Ti5Si3 (pentatitanium trisilicide) [No. 193], cadmium interstitial migration
functional: r2SCAN
remark: a structure wasn't relaxed in its final electronic state
magnetic moment of Cd in the lowest-energy state: 0 μ_B
defect-induced volume change upon relaxation, lowest-energy state: 21.2 Å³
shortest Cd–Ti interatomic distance in the most stable configuration: 2.69 angstrom
shortest Cd–Si interatomic distance in the most stable configuration: 2.97 angstrom